DFT results

We ran r²SCAN on antipolar orthorhombic HfO2 (Pbca) with 6.25 cat.% La, 6.25 cat.% Y and charge-compensating oxygen vacancies (3.12% of O sites) (stress-free, one quasi-random Hf28La2Y2O62 cell) (remark: not checked against measurements) and found that its shortest edge of the pseudocubic cell is 5.065 Å, its middle edge of the pseudocubic cell is 5.145 Å and its longest edge of the pseudocubic cell is 5.277 Å. We ran r²SCAN on N-substituted t-phase ZrO2 (space group P42/nmc), 3.12% of anion sites N, 1.56% of O sites vacant for charge compensation (stress-free, Zr32O61N2 cell) (remark: not checked against measurements) and found that its shortest edge of the pseudocubic cell is 5.096 Å, its middle edge of the pseudocubic cell is 5.101 Å and its longest edge of the pseudocubic cell is 5.206 Å. We ran PBEsol on Ce-substituted Pbca HfO2 (antipolar orthorhombic), Ce/(all cations) = 6.25% (clamped to the polar phase's (111) plane at -2% biaxial strain, in its own lowest orientation, one quasi-random Hf30Ce2O64 cell) (remark: not checked against measurements) and found that its shortest edge of the pseudocubic cell is 4.993 Å, its middle edge of the pseudocubic cell is 5.036 Å and its longest edge of the pseudocubic cell is 5.196 Å. When monoclinic (P21/c) HfO2 (clamped to the polar phase's (001) plane at -1% biaxial strain, in its own lowest orientation) is calculated with LDA (remark: not checked against measurements), the shortest edge of the pseudocubic cell is 4.928 Å, the middle edge of the pseudocubic cell is 5.131 Å and the longest edge of the pseudocubic cell is 5.248 Å. When Mg-substituted Pbca ZrO2 (antipolar orthorhombic), Mg/(all cations) = 3.12%, compensating O vacancy site fraction = 1.56% (clamped to the polar phase's (111) plane at +2% biaxial strain, in its own lowest orientation, one quasi-random Zr31MgO63 cell) is calculated with PBEsol (remark: not checked against measurements), the shortest edge of the pseudocubic cell is 5.077 Å, the middle edge of the pseudocubic cell is 5.114 Å and the longest edge of the pseudocubic cell is 5.295 Å. We ran r²SCAN+rVV10 on t-phase Hf0.5Zr0.5O2 (P42/nmc) with 3.12% Mg (cation-site basis) and 1.56% compensating O vacancies (O-site basis) (clamped to the polar phase's (111) plane at +3% biaxial strain, in its own lowest orientation, one quasi-random Zr16Hf15MgO63 cell) (remark: not checked against measurements; the tetragonal cell is distorted, and is tetragonal only on average) and found that its shortest edge of the pseudocubic cell is 5.103 Å, its middle edge of the pseudocubic cell is 5.118 Å and its longest edge of the pseudocubic cell is 5.238 Å. When t-phase HfO2 (space group P42/nmc) with 3.12 cation% Sc and 3.12 cation% Nb (stress-free, one quasi-random Hf30ScNbO64 cell) is calculated with r²SCAN+rVV10 (remark: not checked against measurements), the shortest edge of the pseudocubic cell is 5.044 Å, the middle edge of the pseudocubic cell is 5.045 Å and the longest edge of the pseudocubic cell is 5.177 Å. We ran LDA on monoclinic (P21/c) Hf0.5Zr0.5O2 with Mg on 6.25% of the cation sites and compensating vacancies on 3.12% of the O sites (clamped to the polar phase's (001) plane at 0% biaxial strain, in its own lowest orientation, one quasi-random Hf15Zr15Mg2O62 cell) (remark: not checked against measurements) and found that its shortest edge of the pseudocubic cell is 5.002 Å, its middle edge of the pseudocubic cell is 5.167 Å and its longest edge of the pseudocubic cell is 5.235 Å. We ran PBEsol on In-substituted Pbca HfO2 (antipolar orthorhombic), In/(all cations) = 18.8%, compensating O vacancy site fraction = 4.69% (stress-free, one quasi-random Hf26In6O61 cell) (remark: not checked against measurements) and found that its shortest edge of the pseudocubic cell is 5.044 Å, its middle edge of the pseudocubic cell is 5.074 Å and its longest edge of the pseudocubic cell is 5.212 Å. We ran PBEsol on Al/Ta co-doped orthorhombic Pbcn HfO2 with 12.5% Al and 12.5% Ta on the cation sites (stress-free, one quasi-random Hf24Al4Ta4O64 cell) (remark: not checked against measurements) and found that its shortest edge of the pseudocubic cell is 4.831 Å, its middle edge of the pseudocubic cell is 5.120 Å and its longest edge of the pseudocubic cell is 5.650 Å. When polar orthorhombic HfO2 with Si substituting for 6.25% of the cations (clamped to the polar phase's (001) plane at -3% biaxial strain, in its own lowest orientation, one quasi-random Hf30Si2O64 cell) is calculated with r²SCAN+rVV10 (remark: not checked against measurements), the shortest edge of the pseudocubic cell is 4.838 Å, the middle edge of the pseudocubic cell is 5.112 Å and the longest edge of the pseudocubic cell is 5.280 Å. When polar orthorhombic Hf0.5Zr0.5O2 with Ce substituting for 6.25% of the cations (clamped to the polar phase's (111) plane at -1% biaxial strain, in its own lowest orientation, one quasi-random Hf15Zr15Ce2O64 cell) is calculated with r²SCAN (remark: not checked against measurements), the shortest edge of the pseudocubic cell is 5.066 Å, the middle edge of the pseudocubic cell is 5.095 Å and the longest edge of the pseudocubic cell is 5.256 Å. When antipolar orthorhombic (Pbca) ZrO2 with Si on 12.5% of the cation sites, with the dopants filling adjacent cation planes in turn, normal to the polar phase's a axis (stress-free, Zr28Si4O64 cell) is calculated with PBEsol (remark: not checked against measurements), the shortest edge of the pseudocubic cell is 5.007 Å, the middle edge of the pseudocubic cell is 5.073 Å and the longest edge of the pseudocubic cell is 5.145 Å. When Hf0.5Zr0.5O2 in the tetragonal P42/nmc phase with 6.25% germanium substitution on the cation sublattice (clamped to the polar phase's (111) plane at -2% biaxial strain, in its own lowest orientation, one quasi-random Hf15Zr15Ge2O64 cell) is calculated with LDA (remark: not checked against measurements; the tetragonal cell is distorted, and is tetragonal only on average), the shortest edge of the pseudocubic cell is 5.010 Å, the middle edge of the pseudocubic cell is 5.016 Å and the longest edge of the pseudocubic cell is 5.140 Å. When ZrO2 in the tetragonal P42/nmc structure with Ga replacing 3.12% of the cations and F replacing 1.56% of the anions (stress-free, one quasi-random Zr31GaO63F cell) is calculated with PBEsol (remark: not checked against measurements), the shortest edge of the pseudocubic cell is 5.067 Å, the middle edge of the pseudocubic cell is 5.067 Å and the longest edge of the pseudocubic cell is 5.186 Å. We ran r²SCAN on Mo-doped antipolar o-Hf0.5Zr0.5O2 (Pbca) with 12.5% Mo and 6.25% compensating vacancies, both as fractions of the cation sites (stress-free, one quasi-random Zr14Hf12Mo4O64 cell) (remark: not checked against measurements) and found that its shortest edge of the pseudocubic cell is 4.999 Å, its middle edge of the pseudocubic cell is 5.068 Å and its longest edge of the pseudocubic cell is 5.242 Å.